* Cd3ZnSe4 (#215), F_{Se}: r²SCAN+rVV10 with HSE06 band edges (+1/−1) CTL above the VBM 1.48 eV, (+1/−1) CTL below the CBM 0.22 eV